crystal	method	remark	thermochemical threshold energy at 0 K [eV]
the gas-phase dissociative ionization e⁻ + La(OEt)3 → La(OEt)2 + OEt⁺ (rearranged) + 2 e⁻	PBE0-D3(BJ)//ωB97X-D3(BJ)	not checked against measurements	10.77